Calculations on an Al atom (bonded to 4 O at 1.72 to 1.87 Å; 2.0 Å from the defect's centre; 0.8 Å into the amorphous Al2O3 from the interface) at an O vacancy (charge +2; 0.6 Å into the amorphous In3GaZn2O8 from the interface) in a stack of amorphous Al2O3 on amorphous In3GaZn2O8 with PBEsol ΔSCF on HSE06 geometries (remark: atoms' shifts narrowly missed their lab check; one small model of the interface; includes a wider rearrangement of the stack; atoms move off their sites; the frozen core made Al's shifts 12% off in test molecules) yield an EB − ⟨EB⟩ for Al 2p (average taken inside the amorphous Al₂O₃ without the defect) of 1.01 eV, an initial-state component of the Al 2p binding-energy shift, referenced to the average peak position inside the pristine a-Al₂O₃ of 1.06 eV and an Al 2p CLS, screening part (ref. mean line inside defect-free a-Al₂O₃) of -0.05 eV.
With r2SCAN ΔSCF, we obtain for Co at an interstitial site in alpha-Al₂O₃ (charge -1, atom: Al with 4 O at 1.77 to 2.02 Å and 1 Co at 2.07 Å, 2.1 Å from the defect) (remark: such values missed their lab check, which had only other elements) an Al 2p BE shift vs. pristine crystal of -1.97 eV, an initial-state term of ΔEB(Al 2p) (defective minus perfect crystal) of -1.42 eV and a final-state relaxation contribution to the Al 2p BE shift from the perfect-lattice value of -0.55 eV.
With r2SCAN ΔSCF on HSE06 geometries, we obtain for an Al atom (bonded to 5 O at 1.78 to 1.93 Å; 4.7 Å from the defect's centre; 1.1 Å into the amorphous Al2O3 from the interface) at an O vacancy with added N (charge +5; 1.9 Å into the amorphous InGaZnO4 from the interface) in a stack of amorphous Al₂O₃/amorphous InGaZnO₄ heterostructure (remark: atoms' shifts narrowly missed their lab check; one small model of the interface; includes a wider rearrangement of the stack; an unsure alignment; atoms move off their sites; the passivant doesn't stay bonded at the defect; the frozen core made Al's shifts 12% off in test molecules) an EB − ⟨EB⟩ for Al 2p (average taken inside the amorphous Al₂O₃ without the defect) of 0.72 eV.
With r2SCAN ΔSCF, we obtain for the complex formed by an Al-on-Si substitution and a vanadium-on-Si substitution in 4H-SiC (4H polytype, charge 0, on the Si site with 4 C at 1.89 to 1.90 Å and the Si site with 4 C at 1.88 to 1.89 Å, atom: Al with 4 C at 1.96 to 2.03 Å, part of the defect) (remark: such values missed their lab check, which had only other elements) an Al 2p binding energy minus that of aluminum substituting for silicon in charge state -1 of 0.60 eV, an Al 2p BE shift due to initial-state effects, relative to the Al-on-Si defect at q = -1 of 0.66 eV and a final-state contribution to the Al 2p core-level shift relative to Al on the Si site in charge state -1 of -0.06 eV.
Calculations on an Al atom (bonded to 1 F at 1.95 Å and 8 Ti at 2.72 to 3.19 Å; bonded to the added F; in the electrode's outer plane) at F on O's site (1.8 Å into the amorphous HfO2 from the electrode's outer plane) in a stack of non-crystalline HfO₂ confined between the (001) faces of two Ti₃AlC electrodes with PBEsol ΔSCF on r2SCAN geometries (remark: atoms' shifts narrowly missed their lab check; one small model of the interface; the stack's own moments are left out; the frozen core made Al's shifts 12% off in test molecules) yield an EB(Al 2p) − mean EB(Al 2p, defect-free electrode interior) of 0.78 eV, an aluminum 2p chemical shift excluding final-state screening, referred to the average photoemission line inside the electrode when the defect is not present of 0.84 eV and an Al 2p CLS, final-state part (ref. electrode interior mean, no defect) of -0.06 eV.